DFT results

Ti4Pt4AlInSb2 in I-4 was studied in GGA-PBEsol (remark: doubtful), where its CBM effective mass equals 0.65 m_e.
Within r²SCAN, Ga₂Al₅N₇ in Imm2 is found to have a calculated largest gap near EF of 3.725 eV and a calculated energy of the lowest unoccupied state relative to the highest occupied state of 3.725 eV.
Ru₃Rh₅ in Pmm2 was studied in r²SCAN, where its unit cell dimension a equals 2.706 Å, its unit-cell edge length b equals 4.303 Å, its cell parameter along the c axis equals 9.410 Å, its D_calc equals 12.39 g/cm^3, its average nearest-neighbor distance ⟨dNN⟩ equals 2.653 Å and its mean interatomic distance between rhodium and its 12 nearest neighbouring atoms equals 2.694 Å.
Zr₃TiO₈ in Cmmm was studied in GGA-PBEsol, where its formation enthalpy equals -3.34 eV atom⁻¹.
Within DFT-LDA, the (110) surface of Cu2CdGeSe4 in Pmn21 (10.4 Å film) is found to have an ionisation energy of 4.97 eV.
Within HSE, MgHgS₂ (010) in Pmc2₁ (14.0 Å film) is found to have an electron affinity (EA) of 4.38 eV.
Within DFT-LDA, Cd₄Hg₃ZnS₈ in Pm (remark: doubtful: it includes the strain energy of another functional's geometry) is found to have a formation enthalpy of -0.52 eV atom⁻¹.
WNi₂ (101̄0) in P6/mmm (3.5 Å film) was studied in HSE, where its calculated energy gap equals 0.00 eV.
Zr₄RuRh (101) in P4/mmm (6.2 Å film) was studied in HSE, where its D(E) averaged from about 0.2 eV below to about 0.2 eV above EF equals 0.644 states/eV per atom.
WCo₅ (101̄0) in P6̄2m (3.8 Å film) was studied in MACE-MPA-0 (machine-learned potential), where its specific surface energy equals 2.82 J/m^2.
Cs2Ti2TeSe3 in P1 was studied in GGA-PBEsol, where its bulk modulus equals 14 GPa.
Within HISS+SOC, SrPdSb (112̄0) in P6̄m2 (9.1 Å film) is found to have a workfunction of 4.05 eV.
Within GGA-PBEsol, MnGeO₃ (001) in C2/c (5.2 Å film) (remark: not the ground state) is found to have a magnetic moment per atom of 1.00 μB per atom.
Within HSE, a W atom occupying a Se lattice site in Rb₂SeCl₆ in Fm3̄m (1 in 4) (remark: doubtful) is found to have a calculated largest gap near EF of 1.587 eV.
A neutral Mo-on-Ag antisite (site 2 of 2) in Mo12PtAg2Al in P2/m (32-atom cell, from the pure elements) was studied in r2SCAN+rVV10, where its defect formation energy equals -1.34 eV.
Within BEEF-vdW, Ni₃Ag₆InSb in Cm (remark: doubtful: it includes the strain energy of another functional's geometry) is found to have a ΔH_mix relative to Ni₃Ag₆In₂ (C2/m) and Ni₃Ag₆Sb₂ (C2/m) of -0.355 meV/atom.